DFT results

r2SCAN meta-GGA run on AlN(10-10) with one NH2 on each top Al and one H on each top N, recoil ejection of H from the surface, outward normal impulse on an outermost hydrogen atom bound to 1 surface nitrogen atom, 0.93 nm² simulation cell at 0 K finished: initial length of the H–N bond to the surface = 1.01 angstrom, pre-kick Bader charge of the kicked H = 0.40 e, average Bader charge on the bonded N neighbours prior to recoil = -1.62 e